Compound; Symmetry; Case; Method; Remark; Result; measured
La2Si2O7; C2/m; -; DD-PBE0; -; theoretical band-gap energy 7.42 eV; -
SnSe2; R-3m; +2% axial strain in the [11-20] direction; HSE06+D3; -; theoretical band-gap energy 1.05 eV; unstrained SnSe2 (P-3m1): band gap = 1.02 eV
MgSc2SiSe6; R-3; -; mBJ; doubtful; CBM effective mass 0.96 m0; -
Pt2NiSi3; R3m; ε_biax = -1% in the (11-20) plane; SOGGA; -; DOS near EF (about ±0.2 eV) 0.398 states/eV per atom; -
Mg8SSe7; P3m1; ε_biax = -1.5% in the (0001) plane; DFT (r2SCAN); -; V/N 25.3 Å3/atom; -
HfTi3Bi2P2; P3m1; -; RPA@r²SCAN; -; ΔEf -0.83 eV/atom; -
InSc3N4; R3m; ε_biax = +1.2% in the (0001) plane; DFT (r2SCAN); -; "a-axis length 3.523 Å; c 33.56 Å; mass density 4.221 g/cc; average nearest-neighbor distance 2.115 Å; shortest N–neighbor distance in the first coordination shell 2.093 Å; d_max from N to its first coordination shell 2.178 Å"; -
ZnTl2CdF6; P4/mmm; under 3 GPa pressure; hybrid DFT (HSE06); -; V/N 15.5 Å3/atom; -
BaSiF6; R-3; -; PET-MAD-S 1.6 (machine-learned potential); -; "elastic stiffness constant C44 16.19 GPa; Poisson's ratio (Voigt–Reuss–Hill average) 0.249; speed of sound (longitudinal, polycrystalline) 3.420 km/s; S-wave velocity of the polycrystalline material 1.977 km/s; θD from the mean sound velocity 274.2 K"; -
VNi; R-3m; -; hybrid DFT (HSE06); -; "DOS near EF (about ±0.2 eV) 0.683 states/eV per atom; mean magnitude of the group velocity on the Fermi surface 4.721 10⁵ m/s"; -
Ni2AuIn; F-43m; -; DFT (r2SCAN); -; "DOS near EF (about ±0.2 eV) 0.619 states/eV per atom; mean magnitude of the group velocity on the Fermi surface 5.620 10⁵ m/s"; -
NaAu3ZrTe4; P-42m; (100) in-plane biaxial strain of -3.6%, no out-of-plane cell relaxation; DFT (r2SCAN); -; theoretical smallest valence-to-conduction band gap at the same k-point 1.090 eV; -
TiS3; P21/m; +1.8% shear, axes [100] and [010]; LC-ωPBE; -; theoretical band-gap energy 5.80 eV; unstrained TiS3 (P21/m): band gap = 1.3 eV
stannite Cu2HgSnTe4; -; +2.4% axial strain in the [001] direction; HSE12s; -; theoretical band-gap energy 0.38 eV; -
Hf2ZrN2; R3m; -; LAK; -; DOS near EF (about ±0.2 eV) 0.264 states/eV per atom; -
Ba2SnTiO6; P4/mmm; input geometry: Pmm2, No. 25; DFT (LDA); -; theoretical smallest valence-to-conduction band gap at the same k-point 2.954 eV; -
Cs2NaVI6; P-3m1; -; MN15-L; -; "DOS near EF (about ±0.2 eV) 0.662 states/eV per atom; spin polarization P close to the Fermi level 99.98 %; largest single-site spin moment (m_max) 2.273 Bohr magnetons"; -
In5P2As3; I-4m2; (110) in-plane biaxial strain of +1.6%, no out-of-plane cell relaxation; hybrid DFT (HSE06); -; "average nearest-neighbor distance 2.629 Å; shortest P–neighbor distance in the first coordination shell 2.600 Å; d_max from P to its first coordination shell 2.601 Å"; -
fluorite-type MgH2; -; -; DFT (PBEsol); -; Poisson's ratio (Voigt–Reuss–Hill average) 0.339; -
TaRhCoZn; F-43m; -; DFT (r2SCAN); -; V/N 14.0 Å3/atom; -
Li2ThBi2; P-3m1; -; DFT (r2SCAN); -; CBM effective mass 0.46 m0; -
MnF3; Pm-3m; spins ferromagnetic; vdW-DF-cx; -; "DOS near EF (about ±0.4 eV) 0.140 states/eV per atom; spin polarization P close to the Fermi level 99.87 %; largest single-site spin moment (m_max) 3.658 Bohr magnetons"; MnF3 (monoclinic, C2/c): ordered moment = 4 μB (for Mn, 4.2 K)
C4N5Se3; P-1; (001) in-plane biaxial strain of +2%, no out-of-plane cell relaxation; rVV10; -; "energy relative to the unstrained structure 2.081 meV atom⁻¹; average in-plane normal stress (+ tensile, − compressive) 0.984 GPa"; -
Nb2W3Mo4; P-3m1; -; HISS; -; V/N 15.9 Å3/atom; -
Fe3Ir2Pt4Ni3; P2/m; at the lattice parameters of Fe3Co2Pt4Ni3; DFT (r2SCAN); -; "DOS near EF (about ±0.4 eV) 0.593 states/eV per atom; spin polarization P close to the Fermi level -15.57 %; largest single-site spin moment (m_max) 3.301 Bohr magnetons"; -
Ni3Zn; I4/mmm; -; DFT (LDA); -; "DOS near EF (about ±0.2 eV) 1.086 states/eV per atom; spin polarization P close to the Fermi level -39.04 %; largest single-site spin moment (m_max) 0.334 Bohr magnetons"; -
CdCu3S3Se; Pmm2; -; DFT (LDA); -; DOS near EF (about ±0.2 eV) 0.727 states/eV per atom; -
C2H2N2O; Pnma; -; r²SCAN+D3(BJ)-ATM; -; theoretical band-gap energy 4.27 eV; -
UWN4; P4/mmm; ε_biax = +1.5% in the (001) plane; HSE12; -; V/N 10.9 Å3/atom; -
Hf3Ti2S5Se5; Cm; -3% biaxial strain in the (010) plane; HSE06+D3(BJ); -; theoretical smallest valence-to-conduction band gap at the same k-point 0.604 eV; -
In3Al2AsSb4; C2; -; DFT (LDA); doubtful: the gap is so narrow that the bands may be crossed or inverted; theoretical smallest valence-to-conduction band gap at the same k-point 0.070 eV; -
B5AlN4P2; R3; ε_biax = +0.5% in the (0001) plane; DFT (r2SCAN); -; CBM effective mass 0.70 m0; -